Simulation summary

| Formula | Symmetry | Case | Theory | Remark | Result |
|---|---|---|---|---|---|
| barium manganese platinum oxide Ba₃Mn₂PtO₉ | No. 166 | (011̄2) surface plane, terminated by a half-occupied layer of O, with Ba beneath | r2SCAN+U | - | E_CBM − ESS (lowest unoccupied surface state) 0.38 eV; half the trace of the surface stress tensor (tensile positive) 0.5 N/m |
| YBiO3 | Pnma | O vacancy, site 8d at 0.18 0.57 0.66 | hybrid DFT (HSE06) | further charges may be stable | (2+/0) CTL above the VBM 2.06 eV; (2+/0) CTL below the CBM 1.89 eV |
| BeAg₂GeS₄ | No. 82 | Ge-on-Be antisite | r2SCAN with HSE06 band edges | further charges may be stable | zero-phonon energy for electron capture at a centre of charge +2 1.34 eV; relaxation energy E_rel (electron capture, initial charge +2) 0.63 eV; average phonon energy for electron capture in charge state +2 31 meV; HR factor S, lower limit (e⁻ capture, charge state +2) 20.4; classical energy barrier to non-radiative electron capture by the defect in charge state +2 0.20 eV; peak photon energy emitted if electron capture by the +2 charge state is radiative 0.70 eV |
| bismuth indium sulfide Bi₃In₄S₁₀ | No. 2 | Cl dopant on a S site, site 2i at 0.38 0.46 0.67 | DD-RSH-CAM | further charges may be stable | (+/0) CTL above the VBM 1.63 eV; (+/0) CTL below the CBM 0.00 eV |
| Ba0.1Sr0.9MoO4 | I41/a | random alloy | DFT (r2SCAN) | - | enthalpy of formation -2.77 eV atom⁻¹ |
| Y₂NS(101̄4) | No. 166 | Y-terminated, with NS beneath | DFT (r2SCAN) | - | workfunction 2.03 eV |
| Rb₂OHBr | No. 11 | O vacancy | hybrid DFT (HSE06) | further charges may be stable | (2+/0) CTL above the VBM 1.76 eV; (2+/0) CTL below the CBM 3.29 eV |
| brannerite-type MgV2O6 | C2/m | interstitial H | hybrid DFT (HSE06) | - | (+/0) CTL above the VBM 2.31 eV; (+/0) CTL below the CBM 1.85 eV |
| europium aluminum germanide EuAl₂Ge | No. 62 | (210) surface plane, Al-terminated, with Ge beneath | DFT (r2SCAN) | - | workfunction 3.94 eV |
| magnesium cadmium zinc oxide MgCdZn₂O₄ | No. 121 | (001) surface plane, terminated by a half-occupied layer of Zn, with 2 O beneath, from the bulk band edges | DFT (r2SCAN) | - | ionization potential 5.77 eV |
| Mg₅Se₄S | No. 71 | Mg vacancy, site 2a at 0 0 0 | r2SCAN with HSE06 band edges | further charges may be stable | photoluminescence linewidth at 300 K for recombination of a conduction-band electron with the defect in charge state -1 0.41 eV |
| barium gadolinium oxide BaGd₂O₄ | No. 227 | - | DFT (r2SCAN) | - | first-neighbor distance r(Gd–O) 2.34 angstrom; first-neighbor distance r(Ba–O) 2.53 angstrom |